Relaxed structures from a DFT study of Ga on Si's site near the interface of Si3N4 on the polar faces of Al0.25Ga0.75N

They can include metastable forms and reference structures, such as a clean host or a free molecule. Learned potentials proposed many of the starting structures, and made any amorphous part.

A periodic cell (Al20Ga56H21N146Si49, charge +1), relaxed in HSE06:
292
Lattice="11.4786 0 0 -0.4415 11.4701 0 -0.3003 -0.2072 23.7841" pbc="T T T"
H 7.331 10.332 0.014
N 10.201 1.211 0.49
N 0.042 6.651 0.535
N 9.184 4.43 0.663
N 7.004 1.988 0.811
N 6.122 5.044 0.785
N 10.575 9.698 0.831
N 4.331 11.056 0.798
N 3.851 2.728 0.86
N 0.753 3.539 0.861
N 8.321 7.389 0.911
N 5.254 8.041 0.918
N 2.133 8.905 0.852
N 1.651 0.425 0.972
N 3.11 5.809 0.967
N 7.486 10.428 1.005
Ga 8.753 2.515 1.247
Ga 10.15 7.877 1.333
Al 9.261 10.978 1.33
Ga 6.558 0.28 1.433
Ga 3.382 0.897 1.441
Al 0.418 1.688 1.366
Ga 5.705 3.204 1.406
Ga 10.954 4.89 1.398
Ga 1.796 7.055 1.374
Al 0.85 10.197 1.429
Ga 2.588 4.101 1.472
Ga 7.859 5.594 1.45
Al 4.776 6.271 1.459
Ga 6.997 8.638 1.538
Ga 3.91 9.318 1.512
N 9.233 10.944 3.244
N 0.364 1.762 3.283
N 8.8 2.525 3.258
N 10.967 4.855 3.314
N 10.107 7.85 3.293
N 0.869 10.081 3.337
N 6.537 0.208 3.378
N 3.503 0.957 3.391
N 5.671 3.327 3.366
N 2.58 4.059 3.418
N 7.836 5.557 3.372
N 4.832 6.331 3.378
N 1.737 7.116 3.372
N 6.954 8.617 3.448
N 3.904 9.32 3.432
Ga 1.694 0.451 3.914
Ga 10.103 1.248 3.942
Ga 7.006 2.017 3.926
Al 3.047 5.835 3.92
Ga 10.553 9.652 3.929
Ga 3.911 2.759 3.988
Ga 0.806 3.528 3.966
Ga 9.208 4.295 3.952
Al 6.096 5.062 3.973
Ga -0.029 6.617 3.99
Ga 8.337 7.351 3.977
Al 5.224 8.079 4.015
Al 2.144 8.855 3.999
Ga 7.46 10.435 3.971
Ga 4.353 11.143 4.033
N 2.999 5.845 5.849
N 1.695 0.464 5.899
N 10.1 1.227 5.901
N 6.99 1.957 5.903
N 3.895 2.752 5.935
N 0.774 3.546 5.93
N 9.251 4.303 5.903
N 6.107 5.046 5.859
N -0.032 6.565 5.941
N 8.336 7.363 5.914
N 5.194 8.126 5.893
N 2.167 8.852 5.899
N 10.538 9.652 5.88
N 7.425 10.451 5.924
N 4.372 11.127 5.986
Al 6.551 0.209 6.524
Ga 0.385 1.739 6.549
Ga 8.763 2.501 6.499
Ga 5.671 3.262 6.521
Ga 2.573 4.057 6.513
Al 10.98 4.811 6.512
Ga 7.87 5.563 6.49
Ga 4.773 6.321 6.513
Al 1.722 7.095 6.487
Ga 10.112 7.877 6.531
Ga 6.973 8.64 6.503
Al 3.898 9.36 6.518
Ga 0.833 10.142 6.534
Ga 9.213 10.911 6.535
Ga 3.46 0.961 6.55
N 6.538 0.205 8.432
N 8.756 2.501 8.446
N 10.982 4.803 8.41
N 7.815 5.552 8.426
N 1.723 7.095 8.377
N 6.932 8.613 8.447
N 3.922 9.322 8.411
N 3.426 0.992 8.523
N 5.626 3.283 8.483
N 2.607 4.011 8.488
N 4.815 6.309 8.476
N 10.098 7.916 8.474
N 0.845 10.185 8.507
N 9.212 10.903 8.491
N 0.408 1.701 8.558
Ga 9.188 4.317 9.007
Al 6.096 5.033 9.045
Ga -0.043 6.618 9.017
Ga 8.305 7.356 9.01
Al 5.21 8.077 9.039
Al 1.722 0.434 9.121
Ga 10.057 1.219 9.077
Ga 6.975 1.994 9.059
Al 3.896 2.753 9.077
Ga 0.829 3.544 9.084
Ga 3.015 5.826 9.095
Ga 2.154 8.856 9.104
Ga 7.427 10.385 9.07
Ga 4.315 11.116 9.051
Ga 10.569 9.691 9.195
N 9.181 4.316 10.924
N 6.106 4.989 10.945
N -0.029 6.659 10.939
N 8.325 7.374 10.916
N 5.178 8.057 10.931
N 7.044 1.97 11.021
N 3.896 2.744 10.989
N 7.435 10.376 11.026
N 4.26 11.037 11.01
N 1.67 0.463 11.074
N 10.061 1.276 11.062
N 0.779 3.501 11.126
N 2.933 5.842 11.053
N 2.168 8.818 11.057
N 10.584 9.764 11.214
Al 0.344 1.714 11.354
Ga 6.493 0.153 11.541
Al 8.775 2.586 11.542
Ga 10.928 4.902 11.513
Ga 3.469 0.95 11.607
Ga 5.678 3.205 11.59
Ga 7.844 5.614 11.569
Ga 4.756 6.236 11.599
Ga 10.076 7.916 11.59
Ga 6.949 8.568 11.566
Al 3.898 9.245 11.642
Ga 2.577 4.045 11.73
Al 1.645 7.113 11.681
Ga 9.13 10.977 11.762
Ga 0.978 10.129 11.935
H 3.456 1.102 13.299
N 8.954 2.945 13.334
N 6.173 0.023 13.364
N 10.731 5.302 13.412
N 6.906 8.205 13.443
H 0.272 1.148 13.506
N 8.031 5.745 13.485
N 4.966 5.961 13.527
N 1.309 7.354 13.537
N 9.906 7.873 13.475
N 2.887 4.146 13.59
N 4.07 8.589 13.575
N 9.056 -0.051 13.743
N 5.56 3.038 13.688
N 1.88 10.079 13.74
H 6.498 3.388 13.921
Si 9.127 4.567 13.919
H -0.066 4.684 13.876
H 4.385 9.5 13.936
H 0.229 2.983 14.017
Si 8.342 7.389 13.989
Si -0.28 6.936 14.091
Si 5.447 7.496 14.061
Si 4.464 4.465 14.19
Si 2.34 8.51 14.33
H 9.356 10.935 14.329
Si 5.771 1.328 14.439
Si 7.011 11.131 14.445
Si 8.873 1.709 14.51
Ga 3.062 -0.001 14.748
N 0.408 3.539 14.842
Si 0.095 0.869 15.024
N 7.349 1.34 15.147
Si 2.049 3.939 15.055
N 10.782 10.758 15.337
N 4.769 0.418 15.592
N 10.212 1.786 15.58
N 9.141 4.255 15.583
N 1.758 1.258 15.706
N 2.614 2.43 15.714
N 8.417 7.812 15.692
N 6.614 10.13 15.746
N -0.425 6.798 15.824
N 5.621 7.6 15.772
N 4.339 4.269 15.894
Si 10.575 3.412 15.983
N 2.689 8.207 16.05
H 8.971 5.039 16.2
N 1.911 5.298 16.168
Si 6.996 8.539 16.278
Si 9.798 7.622 16.697
Si 4.282 7.913 16.741
Si 5.317 10.866 16.714
Si 3.894 2.751 16.902
Si -0.376 10.353 16.895
Si 3.401 5.213 17.023
Si 0.467 5.771 16.952
N 1.422 10.439 17.035
H 6.186 2.376 17.073
Si 1.617 0.596 17.371
N 11.066 4.185 17.413
N 4.275 9.591 17.373
Si 2.522 9.292 17.493
N 5.349 2.179 17.616
N 10.373 9.019 17.619
H 6.815 6.068 17.673
N 9.411 6.468 17.899
N 4.048 6.575 17.854
N 6.86 0.111 17.998
N 0.077 0.359 18.049
N 2.892 1.444 18.037
N 7.1 8.762 17.984
N 3.226 3.922 18.071
N 0.604 6.765 18.394
H 3.498 0.761 18.494
Si 7.947 6.015 18.613
Si 7.398 10.358 18.692
Si 10.069 3.889 18.86
Si 5.914 1.231 18.979
N 9.677 2.214 19.002
H 8.672 2.169 19.114
Si 2.606 2.819 19.095
N 8.356 4.438 19.147
Si 10.573 6.543 19.181
N 2.15 8.832 19.199
Si 10.417 0.701 19.322
N 9.019 10.7 19.26
Si 10.184 9.342 19.352
Si 6.506 8.128 19.537
Si 4.255 6.254 19.613
N 4.934 -0.02 19.804
Si 1.604 7.255 19.76
N 1.157 3.001 19.935
N 10.909 5.007 19.89
N 5.404 4.892 19.994
N 4.887 7.917 20.047
N 2.547 5.844 20.116
N 7.509 6.866 20.075
N 9.896 7.833 20.071
N 6.643 9.768 20.139
N 6.406 2.49 20.156
Si 7.104 4.088 20.25
N 3.711 2.365 20.254
N 2.148 0.317 20.44
N 0 9.871 20.411
Si 1.727 10.052 20.435
Si 1.052 4.679 20.497
Si 4.783 9.731 20.642
Si 4.934 3.373 20.667
Si 3.773 0.735 20.774
Si 1.104 1.556 21.024
H -0.392 10.637 20.969
N 10.982 0.877 21.085
Si 8.722 7.414 21.264
H 0.128 8.216 21.288
N 0.678 7.358 21.365
N 3.164 9.898 21.523
Si 7.276 10.098 21.745
N 8.366 0.289 22.016
N 7.369 4.331 21.998
N 8.225 8.762 22.143
N 0.748 4.845 22.201
N 9.554 6.063 22.181
N 5.546 10.136 22.234
H 7.554 0.829 22.328
N 4.595 3.641 22.33
N 4.109 0.927 22.422
Si 9.806 1.251 22.414
N 10.12 3.037 22.389
H 5.511 6.149 22.395
N 1.683 2.303 22.463
Si -0.174 6.266 22.498
Si 8.975 4.424 22.665
Si 5.816 4.767 22.82
Si 4.084 10.801 22.84
Si 3.458 2.429 22.923
Si 0.371 3.361 22.925
H 1.904 8.689 23.616
H 10.225 9.476 23.593
H 7.973 7.331 23.683
H 4.976 7.881 23.683

A periodic cell (Al20Ga56H21N146Si49, net moment 1 μB), relaxed in HSE06:
292
Lattice="11.4786 0 0 -0.4415 11.4701 0 -0.3003 -0.2072 23.7841" pbc="T T T"
H 7.299 10.322 0.016
N 10.202 1.214 0.482
N 0.045 6.645 0.538
N 9.182 4.425 0.675
N 7.001 1.99 0.802
N 3.844 2.726 0.84
N 0.757 3.535 0.847
N 6.108 5.04 0.775
N 2.13 8.905 0.844
N 10.568 9.691 0.826
N 4.316 11.078 0.774
N 8.314 7.382 0.917
N 5.251 8.046 0.913
N 1.643 0.424 0.96
N 3.108 5.811 0.967
N 7.478 10.427 1.002
Ga 8.749 2.513 1.246
Ga 10.146 7.868 1.333
Al 9.256 10.977 1.319
Ga 6.548 0.282 1.421
Ga 3.373 0.901 1.43
Al 0.413 1.688 1.359
Ga 5.698 3.201 1.398
Ga 10.956 4.883 1.397
Ga 1.795 7.055 1.374
Al 0.845 10.195 1.42
Ga 2.587 4.1 1.461
Ga 7.847 5.585 1.451
Al 4.773 6.273 1.456
Ga 6.994 8.637 1.54
Ga 3.908 9.332 1.493
N 9.23 10.938 3.234
N 0.36 1.757 3.274
N 8.796 2.519 3.254
N 10.966 4.846 3.31
N 10.105 7.84 3.292
N 0.865 10.074 3.327
N 6.534 0.205 3.367
N 3.499 0.954 3.379
N 5.668 3.321 3.358
N 2.578 4.052 3.406
N 7.833 5.547 3.372
N 4.833 6.325 3.375
N 1.736 7.109 3.37
N 6.954 8.612 3.447
N 3.903 9.317 3.417
Ga 1.691 0.446 3.908
Ga 10.099 1.242 3.94
Ga 7.003 2.012 3.927
Al 3.047 5.825 3.916
Ga 10.548 9.645 3.926
Ga 3.91 2.755 3.984
Ga 0.806 3.521 3.964
Ga 9.207 4.286 3.957
Al 6.094 5.053 3.977
Ga -0.032 6.606 3.99
Ga 8.334 7.341 3.98
Al 5.222 8.074 4.01
Al 2.144 8.849 3.99
Ga 7.456 10.432 3.967
Ga 4.352 11.14 4.024
N 3.004 5.827 5.842
N 1.694 0.452 5.885
N 10.094 1.218 5.893
N 6.99 1.949 5.9
N 3.899 2.744 5.926
N 0.775 3.535 5.922
N 9.253 4.29 5.908
N 6.11 5.033 5.862
N -0.034 6.545 5.938
N 8.335 7.35 5.915
N 5.198 8.114 5.887
N 2.168 8.836 5.89
N 10.53 9.639 5.875
N 7.421 10.444 5.917
N 4.375 11.119 5.972
Al 6.551 0.203 6.53
Ga 3.462 0.953 6.541
Ga 0.38 1.728 6.546
Ga 8.759 2.488 6.518
Ga 5.672 3.248 6.535
Ga 2.571 4.039 6.519
Al 10.983 4.79 6.527
Ga 7.873 5.548 6.503
Ga 4.775 6.308 6.515
Al 1.723 7.073 6.476
Ga 10.113 7.861 6.531
Ga 6.976 8.635 6.507
Al 3.903 9.353 6.505
Ga 0.829 10.129 6.525
Ga 9.206 10.905 6.537
N 6.538 0.202 8.434
N 10.99 4.769 8.429
N 7.824 5.535 8.44
N 1.724 7.054 8.36
N 6.944 8.61 8.45
N 3.934 9.312 8.389
N 3.433 0.983 8.496
N 0.404 1.681 8.527
N 8.752 2.485 8.463
N 5.631 3.267 8.493
N 2.605 3.983 8.487
N 4.821 6.294 8.477
N 10.104 7.888 8.47
N 0.841 10.158 8.489
N 9.198 10.899 8.486
Ga 9.194 4.292 9.038
Ga -0.038 6.587 9.027
Ga 8.311 7.345 9.017
Al 5.221 8.07 9.027
Ga 2.166 8.818 9.049
Al 1.729 0.424 9.092
Ga 10.066 1.208 9.107
Ga 6.975 1.979 9.105
Al 3.899 2.734 9.097
Ga 0.839 3.494 9.122
Al 6.102 5.015 9.059
Ga 3.018 5.79 9.096
Ga 7.42 10.393 9.102
Ga 4.314 11.113 9.053
Ga 10.543 9.678 9.178
N 8.337 7.366 10.924
N 5.202 8.059 10.915
N 1.693 0.41 10.99
N 3.899 2.732 10.994
N 9.192 4.294 10.962
N 6.12 4.978 10.954
N 2.951 5.795 11.049
N -0.017 6.612 10.953
N 2.203 8.737 10.987
N 4.256 11.026 10.989
N 10.063 1.269 11.07
N 7.036 1.961 11.079
N 7.41 10.394 11.058
N 0.805 3.43 11.171
N 10.535 9.739 11.176
Al 0.362 1.613 11.465
Ga 10.961 4.843 11.537
Ga 6.448 0.15 11.627
Al 8.782 2.561 11.605
Ga 5.66 3.202 11.639
Ga 7.853 5.609 11.582
Ga 4.771 6.25 11.563
Ga 10.094 7.89 11.594
Ga 6.97 8.578 11.564
Al 3.912 9.246 11.593
Ga 3.46 0.924 11.68
Al 1.673 7.053 11.681
Ga 0.961 10.037 11.7
Ga 2.606 4.009 11.789
Ga 9.084 11.015 11.868
H 0.261 0.828 13.173
H 3.499 1.102 13.261
N 5.981 -0.004 13.449
N 8.975 2.961 13.405
N 10.813 5.219 13.463
N 8.084 5.785 13.488
N 4.973 6.087 13.467
N 9.985 7.836 13.494
N 6.952 8.263 13.454
N 4.041 8.71 13.546
N 1.384 7.239 13.552
N 1.607 9.943 13.569
N 8.912 0.075 13.713
N 5.521 3.11 13.733
N 2.916 4.216 13.674
H 0 4.562 13.886
Si 9.154 4.587 13.935
H 4.302 9.653 13.886
H 6.489 3.349 13.975
Si 8.387 7.428 14.005
Si 5.452 7.609 14.042
Si -0.206 6.874 14.111
Si 4.516 4.623 14.207
H 0.349 2.642 14.286
Si 2.326 8.512 14.288
Ga 0.484 11.157 14.253
Si 6.936 11.193 14.434
Si 5.562 1.318 14.507
Si 8.783 1.669 14.511
N 0.513 3.327 15.013
Si 2.164 3.821 15.148
N 7.205 1.387 15.153
H 9.726 10.325 15.376
N 1.337 0.963 15.603
N 9.188 4.394 15.605
N 10.631 10.711 15.621
N 8.486 7.911 15.712
N 4.629 0.428 15.834
N 9.97 1.874 15.814
N 3.289 2.603 15.752
N 5.658 7.657 15.755
N 6.596 10.188 15.772
N 4.642 4.752 15.934
N -0.371 6.81 15.86
Si 10.548 3.481 16.035
N 2.742 8.222 16.01
N 1.928 5.217 16.235
H 9.085 5.213 16.185
Si 11.177 0.868 16.333
Si 2.959 1.016 16.322
Si 7.02 8.601 16.282
Si 9.855 7.647 16.742
Si 4.324 7.955 16.733
Si 4.463 3.269 16.845
Si 5.305 10.862 16.787
H 6.391 2.06 16.92
Si 3.425 5.369 17.044
Si 0.491 5.756 16.998
N 1.556 10.511 16.965
Si -0.082 10.288 17.198
N 4.324 9.565 17.441
N 11.051 4.217 17.468
Si 2.578 9.325 17.471
N 5.669 2.35 17.587
H 6.828 6.09 17.682
N 10.495 8.98 17.747
N 2.614 1.395 17.932
N 9.423 6.5 17.931
N 4.015 6.702 17.914
N 6.879 0.133 18.041
N -0.168 0.352 17.95
N 7.114 8.779 18.001
N 3.481 4.011 18.071
H 2.208 0.633 18.444
N 0.626 6.739 18.435
H 8.722 2.162 18.602
Si 7.953 6.037 18.631
Si 7.387 10.364 18.734
Si 2.66 2.79 18.87
Si 10.062 3.905 18.924
Si 5.936 1.29 19.005
N 9.637 2.224 19.036
N 8.362 4.466 19.177
Si 10.588 6.54 19.22
N 2.126 8.867 19.186
Si 10.342 0.696 19.357
Si 10.164 9.328 19.449
N 8.988 10.662 19.368
Si 4.268 6.294 19.647
Si 6.505 8.138 19.557
N 4.986 -0.017 19.817
Si 1.623 7.284 19.772
N 1.261 3.06 19.859
N 10.924 5.008 19.938
N 5.425 4.934 20.021
N 3.763 2.364 20.086
N 2.569 5.875 20.134
N 7.515 6.885 20.092
N 9.911 7.814 20.139
N 4.897 7.934 20.097
N 6.399 2.519 20.212
N 6.637 9.766 20.166
Si 7.106 4.098 20.276
N 2.152 0.336 20.415
N 0.001 9.912 20.436
Si 1.741 10.079 20.434
Si 1.114 4.69 20.487
Si 4.908 3.402 20.635
Si 4.795 9.763 20.647
Si 3.786 0.775 20.681
Si 1.133 1.618 20.94
N 10.995 0.939 21.045
H -0.369 10.696 20.983
Si 8.711 7.409 21.302
H 0.155 8.236 21.332
N 0.7 7.378 21.39
N 3.164 9.9 21.522
Si 7.275 10.109 21.762
N 8.38 0.299 22.015
N 7.363 4.35 22.022
N 0.773 4.853 22.197
N 9.554 6.062 22.207
N 8.219 8.766 22.17
H 7.567 0.848 22.311
N 4.543 3.668 22.296
N 5.548 10.164 22.252
N 4.093 0.956 22.357
Si 9.814 1.273 22.402
N 1.681 2.322 22.418
N 10.119 3.054 22.391
H 5.492 6.163 22.405
Si -0.164 6.265 22.497
Si 8.969 4.431 22.683
Si 5.79 4.773 22.806
Si 4.071 10.838 22.809
Si 3.443 2.435 22.901
Si 0.377 3.37 22.909
H 1.899 8.684 23.608
H 10.214 9.464 23.588
H 7.962 7.327 23.69
H 4.979 7.884 23.678

A periodic cell (Al20Ga56H21N146Si49, net moment 1 μB), relaxed in HSE06:
292
Lattice="11.4786 0 0 -0.4415 11.4701 0 -0.3003 -0.2072 23.7841" pbc="T T T"
H 7.307 10.314 0.019
N 10.202 1.209 0.48
N 0.045 6.64 0.535
N 9.179 4.417 0.68
N 6.998 1.985 0.796
N 3.84 2.721 0.837
N 0.757 3.53 0.841
N 6.102 5.034 0.775
N 2.13 8.903 0.844
N 10.569 9.687 0.826
N 4.312 11.077 0.772
N 8.313 7.377 0.921
N 5.251 8.044 0.915
N 1.642 0.421 0.951
N 3.108 5.81 0.959
N 7.478 10.424 1.005
Ga 8.745 2.507 1.253
Ga 10.146 7.865 1.337
Al 9.257 10.973 1.324
Ga 6.547 0.278 1.423
Ga 3.369 0.897 1.435
Al 0.414 1.684 1.36
Ga 5.696 3.195 1.401
Ga 10.956 4.878 1.399
Ga 1.796 7.054 1.376
Al 0.845 10.194 1.422
Ga 2.587 4.1 1.462
Ga 7.843 5.58 1.453
Al 4.77 6.272 1.458
Ga 6.994 8.634 1.546
Ga 3.907 9.33 1.496
N 9.233 10.938 3.236
N 0.363 1.756 3.272
N 8.797 2.517 3.254
N 10.968 4.846 3.309
N 10.108 7.841 3.293
N 0.867 10.075 3.327
N 6.535 0.205 3.368
N 3.5 0.954 3.38
N 5.67 3.32 3.358
N 2.581 4.053 3.404
N 7.834 5.547 3.372
N 4.834 6.326 3.375
N 1.739 7.11 3.369
N 3.905 9.319 3.419
N 6.956 8.612 3.451
Ga 1.693 0.446 3.917
Ga 10.103 1.242 3.943
Ga 7.004 2.011 3.934
Al 3.049 5.826 3.921
Ga 10.552 9.647 3.931
Ga 3.911 2.754 3.988
Ga 0.809 3.52 3.966
Ga 9.209 4.285 3.958
Al 6.096 5.053 3.979
Ga -0.029 6.606 3.993
Ga 8.337 7.342 3.983
Al 5.224 8.076 4.014
Al 2.145 8.852 3.995
Ga 7.459 10.434 3.972
Ga 4.353 11.142 4.031
N 3.008 5.833 5.843
N 1.699 0.456 5.886
N 10.101 1.222 5.891
N 6.995 1.952 5.903
N 3.903 2.745 5.927
N 0.78 3.539 5.918
N 9.257 4.292 5.905
N 6.115 5.035 5.862
N -0.028 6.551 5.938
N 8.341 7.354 5.915
N 5.202 8.12 5.89
N 2.171 8.843 5.893
N 10.538 9.645 5.878
N 7.428 10.449 5.92
N 4.378 11.124 5.978
Al 6.555 0.206 6.535
Ga 8.768 2.49 6.522
Ga 5.676 3.25 6.537
Ga 2.575 4.042 6.521
Al 10.988 4.794 6.526
Ga 7.88 5.551 6.503
Ga 4.781 6.312 6.515
Al 1.728 7.08 6.48
Ga 10.119 7.868 6.534
Ga 6.984 8.64 6.509
Al 3.905 9.358 6.513
Ga 0.834 10.138 6.539
Ga 9.215 10.912 6.546
Ga 3.462 0.957 6.555
Ga 0.387 1.732 6.554
N 6.544 0.206 8.437
N 10.996 4.777 8.422
N 7.834 5.542 8.437
N 1.731 7.067 8.364
N 6.955 8.618 8.45
N 3.938 9.317 8.396
N 3.433 0.989 8.511
N 0.416 1.691 8.519
N 8.764 2.487 8.464
N 5.638 3.271 8.494
N 2.616 3.991 8.481
N 4.833 6.302 8.472
N 10.112 7.9 8.472
N 0.849 10.173 8.504
N 9.213 10.909 8.492
Ga 9.203 4.296 9.035
Ga -0.034 6.591 9.021
Ga 8.321 7.351 9.018
Al 5.232 8.077 9.024
Al 1.723 0.442 9.135
Ga 10.093 1.219 9.13
Ga 6.987 1.984 9.102
Al 3.904 2.741 9.101
Ga 0.847 3.499 9.13
Al 6.113 5.02 9.053
Ga 3.028 5.797 9.087
Ga 2.167 8.831 9.066
Ga 7.435 10.402 9.103
Ga 4.318 11.12 9.06
Ga 10.554 9.689 9.191
N 6.134 4.984 10.947
N -0.016 6.623 10.947
N 8.351 7.371 10.926
N 5.221 8.066 10.91
N 1.689 0.434 11.037
N 3.906 2.743 11.001
N 9.199 4.299 10.959
N 2.972 5.813 11.037
N 2.199 8.755 11.006
N 4.264 11.03 10.997
N 10.082 1.283 11.073
N 7.043 1.965 11.075
N 0.823 3.474 11.136
N 7.431 10.402 11.059
N 10.548 9.748 11.195
Ga 10.971 4.849 11.523
Ga 6.462 0.152 11.615
Al 0.371 1.673 11.629
Al 8.795 2.561 11.595
Ga 5.671 3.211 11.626
Ga 7.867 5.612 11.578
Ga 4.789 6.257 11.553
Ga 10.107 7.899 11.596
Ga 6.988 8.589 11.561
Al 3.923 9.245 11.582
Ga 3.464 0.935 11.696
Al 1.676 7.05 11.656
Ga 2.61 4.032 11.777
Ga 0.957 10.078 11.751
Ga 9.112 11.034 11.867
H 0.363 1.425 13.237
H 3.594 1.111 13.28
N 6.02 -0.002 13.441
N 8.959 2.955 13.398
N 10.808 5.197 13.459
N 8.095 5.782 13.49
N 5.02 6.077 13.456
N 1.409 7.133 13.544
N 10.013 7.823 13.501
N 6.989 8.268 13.454
N 4.096 8.648 13.533
N 1.708 9.809 13.565
N 8.947 0.054 13.734
N 5.55 3.121 13.74
N 2.938 4.255 13.666
H -0.004 4.533 13.867
Si 9.154 4.571 13.931
H 4.302 9.595 13.893
H 6.521 3.368 13.96
Si 8.412 7.42 14.003
Si 5.505 7.589 14.037
Si -0.197 6.837 14.11
Si 4.542 4.634 14.21
Si 2.41 8.356 14.245
H 0.413 2.647 14.285
Si 6.961 11.192 14.435
Si 5.611 1.337 14.469
Si 8.82 1.662 14.506
Ga 0.872 10.633 14.865
N 0.543 3.342 15.028
Si 2.165 3.892 15.131
N 7.237 1.386 15.154
H 9.698 10.486 15.173
N 1.448 0.906 15.581
N 9.198 4.373 15.602
N 10.575 10.702 15.639
N 3.339 2.723 15.738
N 8.481 7.894 15.714
N 4.651 0.475 15.805
N 10.022 1.868 15.798
N 5.681 7.655 15.756
N 6.591 10.19 15.773
N 4.679 4.824 15.944
N -0.378 6.805 15.869
Si 10.575 3.48 16.027
N 2.779 8.137 15.984
N 1.932 5.249 16.25
H 9.075 5.186 16.188
Si -0.218 0.874 16.27
Si 3.062 1.172 16.251
Si 7.028 8.605 16.281
Si 4.35 7.953 16.732
Si 9.822 7.606 16.752
N 1.341 10.242 16.803
Si 5.295 10.875 16.773
H 6.404 2.065 16.916
Si 4.525 3.349 16.853
Si 0.483 5.757 17.009
Si 3.426 5.399 17.053
Si -0.288 10.244 17.235
Si 2.524 9.249 17.427
N 4.262 9.593 17.389
N 11.055 4.218 17.471
N 5.687 2.37 17.584
H 6.813 6.077 17.691
N 10.361 8.936 17.802
N -0.162 0.353 17.935
N 2.643 1.363 17.879
N 9.406 6.463 17.945
N 4.027 6.721 17.933
N 6.859 0.136 18.036
N 7.089 8.784 18.002
N 3.491 4.022 18.071
H 2.124 0.616 18.309
N 0.604 6.75 18.441
H 8.735 2.158 18.547
Si 7.933 6.018 18.645
Si 7.369 10.369 18.734
Si 2.676 2.768 18.842
Si 10.054 3.905 18.918
Si 5.923 1.295 19.01
N 9.631 2.225 19.019
N 8.353 4.454 19.192
Si 10.57 6.529 19.233
N 2.101 8.874 19.166
Si 10.337 0.704 19.346
N 8.973 10.676 19.375
Si 10.113 9.31 19.504
Si 6.497 8.139 19.563
Si 4.266 6.296 19.66
N 4.982 -0.029 19.812
N 1.28 3.05 19.835
Si 1.607 7.285 19.775
N 10.924 4.996 19.938
N 3.785 2.341 20.046
N 5.42 4.928 20.027
N 2.561 5.879 20.125
N 7.498 6.879 20.098
N 4.889 7.941 20.106
N 6.395 2.509 20.221
N 9.895 7.789 20.174
N 6.633 9.767 20.169
Si 7.104 4.082 20.292
N 2.141 0.335 20.381
N -0.021 9.907 20.444
Si 1.725 10.079 20.426
Si 1.117 4.68 20.477
Si 4.901 3.394 20.633
Si 4.786 9.761 20.648
Si 3.776 0.759 20.669
Si 1.13 1.617 20.923
N 10.99 0.944 21.031
H -0.377 10.71 20.974
Si 8.689 7.387 21.323
H 0.151 8.234 21.347
N 0.697 7.376 21.394
N 3.147 9.901 21.512
Si 7.262 10.105 21.768
N 8.374 0.291 22.024
N 7.354 4.34 22.032
N 0.771 4.845 22.188
N 9.545 6.045 22.216
N 8.2 8.757 22.173
H 7.567 0.837 22.343
N 4.075 0.95 22.345
N 4.527 3.66 22.289
N 5.533 10.161 22.251
Si 9.809 1.268 22.405
N 1.675 2.316 22.404
N 10.113 3.047 22.39
H 5.479 6.153 22.404
Si -0.167 6.255 22.498
Si 8.962 4.418 22.693
Si 5.777 4.764 22.808
Si 4.057 10.836 22.81
Si 3.432 2.427 22.901
Si 0.373 3.364 22.904
H 1.898 8.683 23.608
H 10.218 9.462 23.589
H 7.958 7.325 23.696
H 4.98 7.884 23.68
